DFT results

Within ωB97M-V//r2SCAN+rVV10, SiCl4 adsorption on fluorinated rutile-phase SnO2(110) (4.7 F_t and 4.7 F_br per nm²) (coverage 0.78 per nm², reacted: split into SiFCl3 (with F from the surface, unbound) and Cl (on Sn), 1 Si-Cl bond opened) (remark: not checked against measurements; depends on the slab's thickness; other products may be lower) is found to have a reactive adsorption energy from the gas (negative if exothermic) of -1.28 eV.

Within B2GP-PLYP-D3(BJ)//ωB97X-D3(BJ), gaseous WCp(CO) (name: carbonyl(cyclopentadienyl)tungsten) (remark: not checked against measurements; a ground state's spin is unsure; the ion may have a lower form) is found to have an adiabatic electron affinity of 1.44 eV.

An In atom (bonded to 6 O; 3.67 Å from the defect) at an O vacancy holding one H (charge -1; as H on metal; the missing O was bonded to 3 In and 1 Ga; nearest metals Ga at 1.7 Å, In at 2.4 Å, In at 2.6 Å, In at 2.9 Å and In at 3.4 Å) in amorphous indium gallium zinc oxide with an atomic ratio of In:Ga:Zn = 3:1:1 was studied in DFT (r2SCAN) (remark: not checked against measurements; a learned potential made the glass; it may ionize in a larger cell; metals trap two of the electrons, and in HSE06 such forms are almost never as stable as charge +1; includes a lasting rearrangement of the glass; without the cell's charged background, about 0.2 eV higher per unit of positive charge; with the core hole its sign may differ), where its initial-state In 1s binding-energy shift (relative to its element's mean in the defect-free film) equals -0.51 eV and its initial-state In 1s binding-energy shift (relative to the same atom without the defect) equals -0.48 eV.

Within detailed balance with unit sticking on r2SCAN+rVV10//rev-vdW-DF2, Al(C2H5)2(dmap) adsorbed on Al/Ni-terminated NiAl(110) (dmap: 1-dimethylamino-2-propoxide) (remark: the same calculation in rev-vdW-DF2 missed its lab check on binding energies) is found to have a log10 of the desorption rate constant in s⁻¹ (200 °C) of 0.0, a log10 of the desorption rate constant in s⁻¹ (300 °C) of 3.3 and a log10 of the desorption rate constant in s⁻¹ (400 °C) of 5.6.

An In atom (bonded to 5 O; 3.59 Å from the defect) at interstitial H (charge -1; as H on metal; nearest metals In at 1.9 Å, In at 2.1 Å, In at 3.6 Å, In at 3.7 Å and In at 3.8 Å) in In-Zn-O in the amorphous phase (In:Zn at. ratio 2:1) was studied in HSE06 on r2SCAN geometries (remark: such values missed their lab check, which had only other elements; a learned potential made the glass; usually not the lowest form at this charge), where its quadrupole coupling C_Q of ¹¹⁵In equals 269 MHz.

wz-GaN:Be,Sn with 8.33% Be and 8.33% Sn as percentages of all cation sites (unstressed single-domain crystal, disorder represented by a single Ga40Be4Sn4N48 quasirandom cell) was studied in DFT (PBEsol) (remark: the same calculation in r2SCAN+rVV10 missed its lab check), where its piezoelectric constant d33 equals 3.0 pm/V, its piezoelectric constant d31 equals -1.6 pm/V, its piezoelectric constant d15 equals -3.3 pm/V and its piezoelectric constant d33,f of a clamped film (along c) equals 2.17 pm/V.

Within r2SCAN+rVV10, the etch step HBr(g) → Br (on 1 Mo) + H (on 2 Mo) (HBr splitting its H-Br bond, starting over Mo and S) on monolayer MoS2, with one top S in 16 missing (1.40 nm² cell) (remark: not checked against measurements) is found to have an adsorption energy before reaction (negative if bound) of -0.27 eV and a reaction energy (from the separated reactants to the product) of -0.20 eV.

The reaction Hf(NMe2)4 → Hf(NMe2)3* + NMe2* (Hf(NMe2)4 = tetrakis(dimethylamido)hafnium) at a full inhibitor layer of ethanol (bound by EtOH → C2H5O* + ½ H2; 5.7 per nm²) on bare Ru(0001) slab (supercell area 1.57 nm², p_gas = 10 Pa) was studied in transition-state theory on optB88-vdW//r2SCAN+rVV10 (remark: not checked against measurements; from a constrained structure, not a true saddle; the inhibitors move aside, over an unknown barrier; with estimated vibrations), where its log10 of the rate constant of the reaction from the adsorbed state in s⁻¹ (250 °C) equals -17.9.

an isolated pair of neutral Ca and Ge atoms (lowest electronic state found, spin-unrestricted) was studied in scalar-relativistic r2SCAN (remark: spin-contaminated, so the true ground state's may differ), where its net number of unpaired spins (0.25 Å apart) equals 2, its net number of unpaired spins (2.2 Å apart) equals 2 and its net number of unpaired spins (2.4 Å apart) equals 2.

The reaction Al-O + H2S → Al-SH + H-O of one molecule with one Al-O bond in amorphous Al2O3 (at one 1.88 Å bond picked for a low transition state and for a low product, with the attacked Al bonded to 5 O, and the leaving O to 3 Al at angles of 94° and 131° to the bond, with the molecule beside it, before it reacts) was studied in r2SCAN+rVV10 (remark: a learned potential made the glass; other bonds change too), where its Bader charge of the attacked Al equals 2.51 e, its Bader charge of the leaving O equals -1.67 e, its Bader charge of the molecule's S equals -0.08 e and its Bader charge of the transferred H equals 0.00 e.

Within transition-state theory on r2SCAN-D4//ωB97M-V, the gas-phase reaction TaF4(OiPr) → TaHF4 + Me2CO (remark: not checked against measurements; the saddle lies below the separated products) is found to have a log10 of the high-pressure rate constant in s⁻¹ (200 °C) of -5.8, a log10 of the high-pressure rate constant in s⁻¹ (300 °C) of -2.3 and a log10 of the high-pressure rate constant in s⁻¹ (400 °C) of 0.0.

An O atom (bonded to 1 Ga and 2 Zn; 2.77 Å from the defect) at an O vacancy (charge 0; the missing O was bonded to 1 In and 3 Zn; nearest metals Zn at 1.7 Å, Zn at 1.9 Å, In at 2.0 Å, Zn at 2.5 Å and Ga at 3.5 Å) in am-InGaZnO4 was studied in DFT (r2SCAN) (remark: such values missed their lab check; a learned potential made the glass; it may ionize in a larger cell), where its quadrupole coupling C_Q of ¹⁷O equals 4.77 MHz and its field-gradient asymmetry η equals 0.81.

the V(NH2)3 + NH2 dissociation channel of the isolated V(NH2)4 molecule was studied in r2SCAN-D4//ωB97X-D3(BJ) (remark: not checked against measurements), where its bond dissociation energy at 0 K equals 3.41 eV.

Within PBEsol on r2SCAN geometries, Ti solute atom at an Hf lattice site near the I2 SF on (0001) of hafnium (Hf) in P63/mmc (remark: not checked against measurements) is found to have a segregation energy (on the site nearest the fault plane, negative if bound) of 0.012 eV and a segregation energy (on the lowest site near the fault, negative if bound) of -0.024 eV.

Within r2SCAN+rVV10, one Ne atom in TiO2 in non-crystalline form (at rest in the lowest-energy site of one cell, centered 2.27 Å from the nearest atom of the pristine glass, shortest contact Ne–O 2.43 Å) (remark: a learned potential made the glass) is found to have a harmonic wavenumber of the guest with the glass held still (highest mode) of 220 cm-1, a harmonic wavenumber of the guest with the glass held still (2nd highest mode) of 170 cm-1 and a harmonic wavenumber of the guest with the glass held still (3rd highest mode) of 120 cm-1.

Within RPBE, gallium nitride (GaN) in P63mc (hexagonal wurtzite, compressive loading parallel to [2-1-10], cell otherwise free to deform) is found to have a true compressive stress (at 12% compressive strain) of 40.9 GPa and a true compressive stress (at 14% compressive strain) of 50.6 GPa.

Within DFT (r2SCAN), Sn_Ga with added H near the a-Al2O3/a-InGa3Zn2O8 interface (depth in a-InGa3Zn2O8 = 6.3 Å, relative to interface 1) (remark: one site in one model; one charge is only metastable; the glass itself may hold the carrier; includes a wider rearrangement of the stack; its depth differs with its charge; the same calculation in HSE06 missed its lab check) is found to have a transition level above valence band of amorphous InGa3Zn2O8 (+2/0) of 2.51 eV.

The reaction 1/2 S2(g) → S(surface) on initially clean Al(110) after adsorption of 13.3 S atoms per nm² (0.90 nm^2 surface supercell) was studied in rev-vdW-DF2//r2SCAN+rVV10 (remark: r2SCAN+rVV10 missed its lab check; a rebuilt layer, which a real surface needn't reach), where its mean reaction energy (from zero up to this coverage) equals -2.60 eV and its mean reaction energy (from 8.9 per nm² up to this coverage) equals -2.63 eV.

the aqueous cleavage of the Si-Si bond of SiF-Si under the dimer of a nine-atom cage cut from Si(100) and capped with H (a cluster model of silicon) by water (direct pathway with no adduct intermediate, in pure water, 3 extra water molecules treated explicitly) was studied in ωB97M-V/SMD//B3LYP-D4 (remark: this method missed its lab check; the change with temperature is unreliable; a structure keeps a stray imaginary mode; the vibrations don't confirm a saddle; a lower path may exist), where its Gibbs energy barrier at 80 °C (largest rise from the reactants or any minimum reached first) equals 105.5 kJ/mol, its log10 of the Eyring rate per bond in s⁻¹ (80 °C, in pure water) equals -2.7, its Gibbs energy barrier at 160 °C (largest rise from the reactants or any minimum reached first) equals 119.7 kJ/mol and its log10 of the Eyring rate per bond in s⁻¹ (160 °C, in pure water) equals -1.5.

Within HSE06 on r2SCAN geometries, interstitial Cu at the intrinsic stacking fault on (111) in ZnTe in F-43m (charge +1) (remark: not checked against measurements) is found to have a segregation energy (on the lowest site in the fault, negative if bound, from the side of the polar fault on which the guest's energy is lower) of -0.033 eV.

the gas-phase EI fragmentation pathway WOS + e⁻ → WO + S⁺ + 2e⁻ was studied in ωB97M-V//ωB97X-D3(BJ) (remark: not checked against measurements; a ground state's spin is unsure; spin-contaminated), where its thermochemical threshold energy at 0 K equals 15.01 eV.

Within r2SCAN-D4//ωB97X-D3(BJ), the gas-phase dissociative ionization e⁻ + Mg(OMe) → Mg⁺ + OCH3 + 2 e⁻ (remark: not checked against measurements) is found to have a thermochemical threshold energy at 0 K of 9.95 eV.

Within ωB97M-V//r2SCAN+rVV10, PCl3 on the 2×1 Si(100) surface, each dimer half OH- and half H-terminated, with the OH ends all on one side of the row (adsorbed as the whole molecule, 0.85 per square nanometre) (remark: not checked against measurements; at best metastable, as a reacted form is lower in r2SCAN+rVV10) is found to have an adsorption energy (negative if bound) of -0.50 eV.

An O atom (bonded to 2 Ga and 1 Zn; 3.09 Å from the defect) at an O vacancy (charge 0; the missing O was bonded to 3 Ga; nearest metals Ga at 1.4 Å, Ga at 1.6 Å, Ga at 3.3 Å, Zn at 3.3 Å and Zn at 3.3 Å) in amorphous indium gallium zinc oxide with an atomic ratio of In:Ga:Zn = 1:3:2 was studied in DFT (r2SCAN) (remark: such values missed their lab check; a learned potential made the glass), where its quadrupole coupling C_Q of ¹⁷O equals 4.55 MHz and its field-gradient asymmetry η equals 0.53.